Computed values

Ti₅WZn₄ [P4/mmm, no. 123]
functional: r²SCAN
bulk modulus B0: 127 GPa

Nb₅Si₄ [P6₃/mcm, no. 193]
functional: r²SCAN
bulk modulus B0: 195 GPa

CaMg₁₅ [P6̄m2, no. 187]
functional: r²SCAN
bulk modulus B0: 37 GPa

LaNi₄In₆ [I4̄2m, no. 121]
functional: r²SCAN
bulk modulus B0: 94 GPa

YB [Pnma, no. 62]
functional: r²SCAN
bulk modulus B0: 84 GPa

Hf4Mn [I4/m]
functional: r²SCAN
bulk modulus B0: 120 GPa

La2IrIn [Cmcm]
functional: r²SCAN
bulk modulus B0: 56 GPa

Ag₂HgSiTe₂Se₂ [Fmm2, no. 42]
functional: r2SCAN+rVV10
bulk modulus B0: 49 GPa